DFT results

crystal	space group	method	electron occupation of the 5d subshell per lanthanum atom	band center ε_5d − E_F of occupied La states [eV]	electron occupation of the 4f subshell per lanthanum atom	band center ε_4f − E_F of occupied La states [eV]	electron occupation of the 3p subshell per aluminum atom	band center ε_3p − E_F of occupied Al states [eV]
Sr3LaAl8	P3m1	r²SCAN	2.5	-1.92	0.2	-1.23	2.4	-2.56